DFT results

With B2GP-PLYP-D3(BJ)//ωB97X-D3(BJ), we obtain for the gas-phase ion-pair formation e⁻ + CoEt(CO)3 → Co(CO)3⁻ + C2H5⁺ + e⁻ (remark: not checked against measurements; the double hybrid and the other functionals disagree) a 0 K thermochemical threshold energy of 6.61 eV.
Calculations on the gas-phase ion-pair formation e⁻ + Si2H3 → SiHSiH⁺ + H⁻ + e⁻ (parent molecule: disilenyl radical) with PBE0-D3(BJ)//ωB97X-D3(BJ) (remark: not checked against measurements) yield a 0 K thermochemical threshold energy of 9.57 eV.
Calculations on dissociative electron attachment to gas-phase TiF3(OH) yielding TiF2(OH)⁻ + F with PBE0-D3(BJ)//ωB97X-D3(BJ) (remark: not checked against measurements) yield a 0 K thermochemical threshold energy of 5.05 eV.
With B2GP-PLYP-D3(BJ)//ωB97X-D3(BJ), we obtain for the gas-phase ion-pair formation e⁻ + SnMe2(NH2) → SnMe2⁺ + NH2⁻ + e⁻ (remark: not checked against measurements) a 0 K thermochemical threshold energy of 9.07 eV.
Calculations on gas-phase Cr(PF3)⁺ production via e⁻ + Cr(PF3)2 → Cr(PF3)⁺ + PF3 + 2e⁻ with PBE0-D3(BJ)//ωB97X-D3(BJ) (remark: not checked against measurements) yield a 0 K thermochemical threshold energy of 6.48 eV.
With CCSD(T)//ωB97X-D3(BJ), we obtain for the gas-phase dissociative ionization e⁻ + AlCl(NMe2) → AlCl + NMe2⁺ + 2 e⁻ (remark: not checked against measurements; a ground state's spin is unsure; the ion is taken intact, though it has a lower isomer) a 0 K thermochemical threshold energy of 10.87 eV.
Calculations on the reaction NbF5(AsH3)(g) + e⁻ → NbF5(g) + AsH3⁺(g) + 2e⁻ with r2SCAN-D4//ωB97X-D3(BJ) (remark: not checked against measurements) yield a 0 K thermochemical threshold energy of 10.06 eV.
Calculations on the gas-phase ion-pair formation e⁻ + Ti(iPr)(OMe)3 → Ti(iPr)(OMe)2⁺ (rearranged) + OCH3⁻ + e⁻ with PBE0-D3(BJ)//ωB97X-D3(BJ) (remark: not checked against measurements) yield a 0 K thermochemical threshold energy of 8.89 eV.
With ωB97M-V//ωB97X-D3(BJ), we obtain for the gas-phase ion-pair formation e⁻ + Mg(OMe) → Mg⁺ + OCH3⁻ + e⁻ (remark: not checked against measurements) a 0 K thermochemical threshold energy of 8.45 eV.
With PBE0-D3(BJ)//ωB97X-D3(BJ), we obtain for the gas-phase dissociative electron attachment e⁻ + SiMe2(OSiMe3)2 → CH3Si(O)(CH3)OSi(CH3)3⁻ + SiMe3 (parent molecule: octamethyltrisiloxane) (remark: not checked against measurements) a 0 K thermochemical threshold energy of 2.56 eV.
Calculations on the gas-phase dissociative electron attachment e⁻ + MoCp(NH2)2 → Mo(NH2)2 + Cp⁻ with B2GP-PLYP-D3(BJ)//ωB97X-D3(BJ) (remark: not checked against measurements; a ground state's spin is unsure) yield a 0 K thermochemical threshold energy of 1.73 eV.
Calculations on the gas-phase DEA channel FeO(OH)2 + e⁻ → FeO(OH)⁻ + OH with PBE0-D3(BJ)//ωB97X-D3(BJ) (remark: not checked against measurements; the double hybrid and the other functionals disagree) yield a 0 K thermochemical threshold energy of 0.84 eV.